Simulation summary

cubic In5LiO8 in F-43m, (100) face
functional: r²SCAN+rVV10
remark: may be polar
γ_surf: 1.1 J/m2

monoclinic ISeTi in P2_1/m, (100) face
functional: r²SCAN+rVV10
γ_surf: 0.3 J/m2

rhombohedral AsBiCdSn in R3m, (01-12) face
functional: RPBE
γ_surf: 0.1 J/m2

monoclinic Hf5Sn2 in C2/m, (20-3) face
functional: r2SCAN
γ_surf: 1.6 J/m2

monoclinic CaFeMgNaO12Si4 in C2, (11-1) face
functional: r²SCAN+U
γ_surf: 1.2 J/m2

triclinic As24N8Sn16TcZn15 in P1, (100) face
functional: r2SCAN
γ_surf: 0.7 J/m2

orthorhombic B2Mo2Rh in Pnnm, (221) face
functional: r2SCAN
γ_surf: 2.7 J/m2

SrLaPd in Cmcm, (010) surface
functional: r²SCAN+rVV10
γ_surf: 0.4 J/m2